Simulation summary

[GGA-PBEsol] ferroelectric orthorhombic hafnium oxide, Ni_i migration, path: the lowest for long-range travel along one line, charge 0 (remark: not checked against measurements): migration barrier = 1.01 eV, migration volume (positive if pressure raises the barrier) = 2.8 Å3, ∂Em/∂ε_biax in the (001) plane, tensile strain positive = -76 meV/%, strain derivative of the migration barrier for uniaxial stress along [100] (tensile strain positive) = -63 meV/%
[HSE06] beta-gallium oxide (C2/m), Mg_i migration, path: the lowest for long-range travel along one line, charge +2 (remark: not checked against measurements): migration barrier = 0.63 eV
[HSE06] silicon (Si), migration of the N_Si–V_Si pair, path: the lowest for long-range travel, charge -1: migration barrier = 3.03 eV
[RPBE] cubic tantalum carbide, H_i migration, path: the lowest for long-range travel (remark: not checked against measurements): migration barrier = 0.34 eV, migration volume (positive if pressure raises the barrier) = -0.9 Å3, ∂Em/∂ε_biax in the (001) plane, tensile strain positive = 28 meV/%, strain derivative of the migration barrier for uniaxial stress along [100] (tensile strain positive) = 12 meV/%
[GGA-PBEsol] gallium arsenide (GaAs), migration of the Ge_Ga–V_Ga pair, path: the lowest for long-range travel, charge -2: migration barrier = 1.91 eV
[r²SCAN] zirconium nitride (ZrN) (Fm-3m), Ru_i migration (remark: not checked against measurements): Em (3D) = 0.15 eV, formation energy of the highest transition state for Ru migration, referenced to bulk Ru = 8.65 eV
[RPBE on r²SCAN geometries] Ti2AlC (P63/mmc), vacancy-mediated migration of Co, substitutional on the Al site, paired with V_Al (remark: not checked against measurements; a lower path may be missing; activation energies built on it missed their lab check): activation energy for migration within the (001) plane = 0.85 eV, maximum saddle-point energy of the dopant-moving jumps, with the lowest dopant–vacancy pair as zero = 0.35 eV
[RPBE] diffusion of the Rh vacancy in bulk RhAl (remark: the same calculation in r2SCAN missed its lab check): migration energy = 3.20 eV
[r²SCAN] nickel monosilicide (NiSi) (Pnma), nickel–silicon divacancy (remark: this method missed its lab check on diffusion in compounds): a-axis diffusion barrier = 0.96 eV, sum of defect formation energy and migration barrier along a, stoichiometric crystal at 300 °C = 3.34 eV, migration barrier along b = 0.91 eV, activation energy Q for diffusion ∥ b, defect formation energy plus migration barrier, stoichiometric compound at 300 °C = 3.29 eV
[r²SCAN] Mo2C (Pbcn), Ni migration by the interstitial mechanism, axes a < c < b (remark: not checked against measurements): activation energy for migration within the (010) plane = 1.44 eV, Em (3D) = 1.59 eV, formation energy of the highest transition state for Ni migration, referenced to bulk Ni = 4.57 eV
[PBEsol on r²SCAN geometries] MoN (Pnma), Al migration by the vacancy mechanism, on Mo's site, paired with a vacancy of Mo, axes b < c < a (remark: not checked against measurements; the perfect host can distort, which makes this less sure; a structure wasn't relaxed in its final electronic state; activation energies built on it missed their lab check): energy barrier for migration parallel to [010] = 3.14 eV, upper estimate of the hopping barrier for two-dimensional migration within the (100) plane = 3.55 eV, Em (3D), upper bound = 3.74 eV, maximum saddle-point energy of the dopant-moving jumps, with the lowest dopant–vacancy pair as zero = 1.70 eV
[r²SCAN] molybdenum (Mo) (Im-3m), vacancy-mediated migration of W, substitutional on the Mo site, paired with V_Mo (remark: not checked against measurements): Em (3D) = 1.64 eV, maximum saddle-point energy of the dopant-moving jumps, with the lowest dopant–vacancy pair as zero = 1.64 eV, solute–vacancy binding energy (positive = attractive) = 0.00 eV